Within HSE06 hybrid DFT, Al2Rh (#47) (on the lattice of Al2Cu) (remark: doubtful: it relaxed to a cell whose proportions differ from the given one's by over 8%) is found to have a computed bandgap energy of 0.00 eV.
Li2ClBr (P-4m2) was studied in vdW-DF3-opt2, where its computed bandgap energy equals 5.07 eV.
Within HSE06+D3, Ca2Al2Se5 (#164) (+1.5% biaxial strain in the (0001) plane) is found to have a computed bandgap energy of 1.59 eV.
Au2HgPbTe4 (#121) (on the lattice of Au2HgGeTe4) was studied in DFT (PBEsol), where its computed bandgap energy equals 0.00 eV.
ZrTiF4 (#6) was studied in HSE06+D3, where its computed bandgap energy equals 2.14 eV.
Within HISS, Ti5Ru3 (#123) is found to have a computed bandgap energy of 0.00 eV.
Within HSE06+D3(BJ), Re3S5Se (#156) is found to have a computed bandgap energy of 0.00 eV.
Within r2SCAN meta-GGA, HfCo2Ga (#225) (-3% uniaxial strain along [111]) is found to have a computed bandgap energy of 0.00 eV.